First-principles data

- tetragonal MnPt2Sc [P4/mmm]: SevenNet-0 (machine-learned potential) Hill-averaged shear modulus GH 25.25 GPa, Hill-averaged Young's modulus 71.85 GPa, C11 186.4 GPa, C12 111.9 GPa, C13 157.1 GPa, C33 238.4 GPa
- rhombohedral Au3Pt4 [R3]: PET-OMAD-S (machine-learned potential) Hill-averaged shear modulus GH 33.34 GPa, Hill-averaged Young's modulus 95.22 GPa, C11 271.6 GPa, C12 203.1 GPa, C13 190.1 GPa, C33 277.9 GPa
- triclinic Nb7Ta4 [P-1]: PET-MAD-S 1.6 (machine-learned potential) Hill-averaged shear modulus GH 20.33 GPa, Hill-averaged Young's modulus 57.58 GPa, νH 0.416, longitudinal sound speed in the polycrystalline material 3.524 km/s, transverse sound velocity vt of the polycrystalline aggregate 1.337 km/s, Debye temperature derived from elastic moduli 171.6 K
- rock-salt InN: BEEF-vdW Hill-averaged shear modulus GH 93.06 GPa, Hill-averaged Young's modulus 231.2 GPa, νH 0.242, longitudinal sound speed in the polycrystalline material 5.810 km/s, transverse sound velocity vt of the polycrystalline aggregate 3.387 km/s, Debye temperature derived from elastic moduli 473.5 K; vs experiment: InN (P63mc): Debye temperature 660 K (calorimetric, fit over narrow temperature range, heat capacity Debye fit)